Crystal	Case	Method	Remark	Zn 2p XPS binding energy shift vs. the mean over Zn atoms in the defect-free film [eV]
In-Ga-Zn oxide (amorphous, 2:1:3 metal atomic ratio)	Zn atom (neighbours O at 1.90, 1.92 and 1.97 Å; H at 1.76 Å; nearest metal Zn at 2.87 Å; 1.76 Å from the defect) at an O vacancy holding one H (charge +1; as H on metal; the missing O was bonded to 2 In and 2 Zn; nearest metals Zn at 1.8 Å, In at 2.0 Å, In at 2.5 Å, Zn at 2.7 Å and In at 3.5 Å)	LAK ΔSCF on r2SCAN geometries	not checked against measurements; a learned potential made the glass; without the cell's charged background, about 0.2 eV higher per unit of positive charge	0.25